DFT results

amorphous mixed oxide of indium, gallium and zinc in the atomic proportions 1:2:1, Zn atom (with a share of the trapped electrons; neighbours O at 1.94, 1.97 and 2.00 Å; nearest metal Ga at 2.51 Å; 1.54 Å from the defect) at an O vacancy (charge 0; the missing O was bonded to 2 In and 1 Ga; nearest metals Zn at 1.5 Å, Ga at 1.8 Å, In at 2.2 Å, In at 2.4 Å and In at 3.7 Å) | r2SCAN ΔSCF (remark: not checked against measurements; a learned potential made the glass) | ΔBE(Zn 2p) relative to the Zn mean in the defect-free film: 0.28 eV
amorphous HfO2 on amorphous In3GaZn2O8, Zn atom (bonded to 4 O at 1.90 to 2.12 Å; 2.1 Å from the defect's centre; 5.5 Å into the amorphous In3GaZn2O8 from the interface) at an O vacancy (charge +2; 4.0 Å into the amorphous In3GaZn2O8 from the interface) in a stack | PBEsol ΔSCF on HSE06 geometries (remark: atoms' shifts narrowly missed their lab check; one small model of the interface; atoms move off their sites; the defect has rebonded away from its first site) | Zn 2p binding energy shift with respect to the same atom without the defect: 0.73 eV | Zn 2p initial-state shift referenced to the same atom without the defect: 0.82 eV | screening part of the defect-induced Zn 2p core-level shift (same atom, with vs. without the defect): -0.09 eV
amorphous Ga-Zn-O with Ga:Zn = 1:5, metal with a share of the trapped electrons at an O vacancy holding one H (charge -1; with two electrons trapped on metals) | HSE06 ΔSCF on r2SCAN geometries (remark: not checked against measurements; a learned potential made the glass; without the cell's charged background, about 0.2 eV higher per unit of positive charge; some sites may ionize in a larger cell; some sites aren't minima in HSE06; most sites are probably less stable than at charge +1) | avg. ΔBE(Zn 2p) (31 Zn sites, vs. mean Zn BE of the defect-free film): -0.14 eV | lower end of the range of Zn 2p binding-energy shifts ΔE_b at 31 Zn sites (zero at the Zn mean of the film without defects): -0.79 eV | maximum ΔE_B(Zn 2p) over 31 Zn-occupied sites, referenced to the mean for Zn in the defect-free film: 0.54 eV | Zn 2p XPS binding-energy shift from the element's average in the defect-free film (mean over the 3 sites 2-fold coordinated by O): -0.01 eV | relative Zn 2p binding energy (Zn mean in the defect-free film set to zero), mean across the 6 sites with 2 O + 1 H coordination: 0.13 eV | Zn 2p XPS binding-energy shift from the element's average in the defect-free film (mean over the 19 sites 3-fold coordinated by O): -0.25 eV
amorphous Ga-Zn-O with Ga:Zn = 1:1, Zn atom (neighbours O at 1.83 and 2.01 Å; H at 1.54 Å; nearest metal Ga at 3.03 Å; 1.54 Å from the defect) at an O vacancy holding one H (charge +1; as H on metal; the missing O was bonded to 1 Ga and 3 Zn; nearest metals Zn at 2.0 Å, Zn at 2.0 Å, Ga at 2.1 Å, Zn at 2.1 Å and Ga at 3.2 Å) | HSE06 ΔSCF on r2SCAN geometries (remark: not checked against measurements; a learned potential made the glass; without the cell's charged background, about 0.2 eV higher per unit of positive charge) | ΔBE(Zn 2p) relative to the Zn mean in the defect-free film: 0.61 eV
amorphous mixed oxide of indium, gallium and zinc in the atomic proportions 3:1:2, Zn atom (neighbours O at 1.90, 1.90 and 1.94 Å; H at 1.84 Å; nearest metal Ga at 2.92 Å; 1.84 Å from the defect) at an O vacancy holding two H (charge +2; as one H on metal and a hydroxyl; the missing O was bonded to 1 In and 2 Zn; nearest metals Zn at 1.9 Å, Zn at 2.0 Å, In at 2.1 Å, In at 3.3 Å and Ga at 3.4 Å) | r2SCAN ΔSCF (remark: not checked against measurements; a learned potential made the glass; without the cell's charged background, about 0.2 eV higher per unit of positive charge) | ΔBE(Zn 2p) relative to the Zn mean in the defect-free film: 0.43 eV
amorphous In-Zn-O with In:Zn = 2:1, Zn atom (neighbours O at 1.89, 1.96 and 1.97 Å; H at 1.73 Å; nearest metal In at 2.98 Å; 1.73 Å from the defect) at interstitial H (charge -1; as H on metal; nearest metals Zn at 1.7 Å, In at 2.1 Å, In at 2.2 Å, In at 3.0 Å and In at 3.0 Å) | HSE06 ΔSCF on r2SCAN geometries (remark: not checked against measurements; a learned potential made the glass; usually not the lowest form at this charge; without the cell's charged background, about 0.2 eV higher per unit of positive charge) | ΔBE(Zn 2p) relative to the Zn mean in the defect-free film: -0.02 eV
amorphous mixed oxide of indium, gallium and zinc in the atomic proportions 2:1:2, Zn atom (neighbours O at 1.89, 1.92, 2.01 and 2.05 Å; nearest metal In at 2.87 Å), defect-free, melt-quenched sample 6 | HSE06 ΔSCF on r2SCAN geometries (remark: not checked against measurements; a learned potential made the glass) | ΔBE(Zn 2p) relative to the Zn mean in the defect-free film: -0.02 eV
amorphous In-Ga-Zn oxide (In:Ga:Zn = 5:1:6), Zn atom (neighbours O at 1.94, 2.01 and 2.10 Å; H at 1.58 Å; nearest metal Zn at 2.73 Å; 1.58 Å from the defect) at interstitial H (charge -1; as H on metal; nearest metals Zn at 1.6 Å, In at 2.6 Å, Zn at 2.7 Å, Ga at 3.1 Å and Zn at 3.1 Å) | r2SCAN ΔSCF (remark: not checked against measurements; a learned potential made the glass; usually not the lowest form at this charge; includes a lasting rearrangement of the glass; without the cell's charged background, about 0.2 eV higher per unit of positive charge) | ΔBE(Zn 2p) relative to the Zn mean in the defect-free film: 0.21 eV
amorphous mixed oxide of indium, gallium and zinc in the atomic proportions 1:4:1, metal with a share of the trapped electrons at an O vacancy holding one H (charge -1; with two electrons trapped on metals) | LAK ΔSCF on r2SCAN geometries (remark: not checked against measurements; a learned potential made the glass; without the cell's charged background, about 0.2 eV higher per unit of positive charge; some sites may ionize in a larger cell; some sites include a lasting rearrangement of the glass; most sites are probably less stable than at charge +1) | maximum ΔE_B(Zn 2p) over 4 Zn-occupied sites, referenced to the mean for Zn in the defect-free film: 0.38 eV
amorphous mixed oxide of indium, gallium and zinc in the atomic proportions 2:1:3, Zn atom (neighbours O at 1.95, 2.01 and 2.02 Å; H at 1.68 Å; nearest metal Zn at 2.67 Å; 1.68 Å from the defect) at interstitial H (charge -1; as H on metal; nearest metals Zn at 1.7 Å, Zn at 1.9 Å, Zn at 2.5 Å, Zn at 2.8 Å and Zn at 3.1 Å) | LAK ΔSCF on r2SCAN geometries (remark: not checked against measurements; a learned potential made the glass; usually not the lowest form at this charge; includes a lasting rearrangement of the glass; without the cell's charged background, about 0.2 eV higher per unit of positive charge) | ΔBE(Zn 2p) relative to the Zn mean in the defect-free film: 0.03 eV
amorphous Ga-Zn oxide (Ga:Zn = 1:2), Zn atom (neighbours O at 1.92, 1.92 and 2.05 Å; H at 1.63 Å; nearest metal Zn at 2.60 Å; 1.63 Å from the defect) at an O vacancy with one H 3.9 Å away (charge -1; as H on metal; the missing O was bonded to 4 Zn; the metals nearest to the vacant site are Zn at 1.6 Å, Zn at 1.8 Å, Zn at 1.9 Å, Zn at 2.1 Å and Zn at 2.9 Å) | LAK ΔSCF on r2SCAN geometries (remark: not checked against measurements; a learned potential made the glass; it may ionize in a larger cell; metals trap two of the electrons, and in HSE06 such forms are almost never as stable as charge +1; without the cell's charged background, about 0.2 eV higher per unit of positive charge) | ΔBE(Zn 2p) relative to the Zn mean in the defect-free film: -0.17 eV
amorphous InGaZnO4, Zn atom (neighbours O at 1.95, 1.96, 2.04 and 2.10 Å; nearest metal Zn at 2.89 Å; 2.23 Å from the defect) at an O vacancy (charge +2; the missing O was bonded to 1 In, 1 Ga and 2 Zn; nearest metals Zn at 2.2 Å, Zn at 2.4 Å, Ga at 2.5 Å, In at 2.6 Å and Ga at 3.5 Å) | r2SCAN ΔSCF (remark: not checked against measurements; a learned potential made the glass; without the cell's charged background, about 0.2 eV higher per unit of positive charge) | ΔBE(Zn 2p) relative to the Zn mean in the defect-free film: 0.51 eV
amorphous Ga-Zn oxide (Ga:Zn = 2:1), Zn atom (with a share of the trapped electrons; neighbours O at 1.92 and 2.06 Å; nearest metal Zn at 2.42 Å; 1.62 Å from the defect) at an O vacancy (charge 0; the missing O was bonded to 2 Ga and 2 Zn; nearest metals Zn at 1.6 Å, Zn at 1.6 Å, Ga at 1.9 Å, Ga at 2.5 Å and Ga at 3.5 Å) | LAK ΔSCF on r2SCAN geometries (remark: not checked against measurements; a learned potential made the glass) | ΔBE(Zn 2p) relative to the Zn mean in the defect-free film: 0.80 eV
amorphous In-Zn-O with In:Zn = 1:3, Zn atom (neighbours O at 1.99, 2.00 and 2.02 Å; H at 1.55 Å; nearest metal Zn at 2.93 Å; 1.55 Å from the defect) at interstitial H (charge -1; as H on metal; nearest metals Zn at 1.5 Å, Zn at 1.8 Å, Zn at 2.1 Å, Zn at 2.7 Å and Zn at 3.1 Å) | HSE06 ΔSCF on r2SCAN geometries (remark: not checked against measurements; a learned potential made the glass; usually not the lowest form at this charge; without the cell's charged background, about 0.2 eV higher per unit of positive charge) | ΔBE(Zn 2p) relative to the Zn mean in the defect-free film: -0.12 eV
amorphous In-Zn-O with In:Zn = 1:5, Zn atom (with a share of the trapped electrons; neighbours O at 1.98, 2.05 and 2.12 Å; nearest metal Zn at 2.37 Å; 2.39 Å from the defect) at interstitial H (charge -1; as a hydroxyl; nearest metals Zn at 2.4 Å, Zn at 2.5 Å, Zn at 2.7 Å, Zn at 2.8 Å and Zn at 2.8 Å) | LAK ΔSCF on r2SCAN geometries (remark: not checked against measurements; a learned potential made the glass; it may ionize in a larger cell; metals trap two of the electrons, and in HSE06 such forms are almost never as stable as charge +1; without the cell's charged background, about 0.2 eV higher per unit of positive charge) | ΔBE(Zn 2p) relative to the Zn mean in the defect-free film: -0.05 eV
amorphous mixed oxide of indium, gallium and zinc in the atomic proportions 1:3:2, Zn atom (neighbours O at 1.91, 2.01 and 2.05 Å; H at 1.64 Å; nearest metal Ga at 3.00 Å; 1.64 Å from the defect) at an O vacancy with one H 2.1 Å away (charge -1; as H on metal; the missing O was bonded to 1 In, 1 Ga and 1 Zn; the metals nearest to the vacant site are Zn at 1.5 Å, Ga at 1.6 Å, In at 2.4 Å, Ga at 3.1 Å and Zn at 3.3 Å) | r2SCAN ΔSCF (remark: not checked against measurements; a learned potential made the glass; the structure isn't a minimum in HSE06; metals trap two of the electrons, and in HSE06 such forms are almost never as stable as charge +1; without the cell's charged background, about 0.2 eV higher per unit of positive charge) | ΔBE(Zn 2p) relative to the Zn mean in the defect-free film: -0.29 eV